MgK2SiS4 (I-42m) / r2SCAN / me* 0.61 m0
Na2CsP (Pmmn) / PBEsol+D3(BJ) / me* 0.14 m0